Computed values

Compound & System & Functional & Remark & Result \\
\hline
amorphous SiO$_{2}$ slab terminated with OH at an areal density of 4.1 nm⁻² & etch step (*O)2SiCl2 + HCl(g) + H2O(g) → (*O)SiCl3 + *OH + H2O(g) (HCl breaking the Si-O back bond, with H2O as the proton's relay; once the site has reacted with 1 HCl), Si center, neighbors before reaction O (1.60 Å), O (1.61 Å), Cl (2.02 Å) and Cl (2.04 Å), scission of the 1.61 Å bond, 1.45 nm² cell & HSE06-D3(BJ)//r²SCAN+rVV10 & one patch of a glass that a learned potential made; one site of one small amorphous model; the surface is metastable, as it has a lower form & theoretical electronic band gap of the thin slab prior to the step, with surface states included 7.42 eV; vacuum-aligned HOMO level of the starting slab -8.91 eV; lowest unoccupied orbital energy of the initial slab on the absolute vacuum scale -1.50 eV; theoretical thin-slab band gap including surface states after the reaction step and removal of any gaseous product 7.48 eV; vacuum-aligned highest occupied level of the product slab, free of gaseous products -9.02 eV; bottom of the slab's unoccupied states relative to vacuum at the end of the step, with any evolved gas removed -1.54 eV \\
amorphous Si$_{3}$N$_{4}$ surface terminated with 4.3 NH$_{2}$ and 4.3 NH per nm² & etch step (*N)2SiF2 + HF(g) + NH3(g) → (*N)SiF3 + *NH + NH3(g) (HF breaking the Si-N back bond, with NH3 as the proton's relay; once the site has reacted with 1 HF), Si center, neighbors before reaction F (1.59 Å), F (1.61 Å), N (1.73 Å) and N (1.75 Å), scission of the 1.75 Å bond, 1.16 nm² cell & HSE06-D3(BJ)//r²SCAN+rVV10 & its edge-sharing tetrahedra may be unusually reactive; one patch of a glass that a learned potential made; one site of one small amorphous model; the surface is metastable, as it has a lower form & theoretical thin-slab band gap including surface states after the reaction step and removal of any gaseous product 4.84 eV; vacuum-aligned highest occupied level of the product slab, free of gaseous products -5.79 eV; bottom of the slab's unoccupied states relative to vacuum at the end of the step, with any evolved gas removed -0.95 eV \\
(100) face of silicon in the 2×1 reconstruction, with each dimer passivated by one NH$_{2}$ and one H and NH$_{2}$ confined to one side of the row & etch step (*Si)2(*SiH)Si(NH2) + HF(g) + HF(g) → (*Si)2(*SiH)SiF + HF(g) + NH3(g) (HF replacing NH2, with a second HF as the proton's relay), simulation cell of 1.18 nm² & HSE06-D3(BJ)//r²SCAN+rVV10 & its k-points omit Γ, so the gap may be too wide; the saddle covers only a later part of the step & theoretical electronic gap of the thin slab model at the TS geometry, counting surface states 1.98 eV \\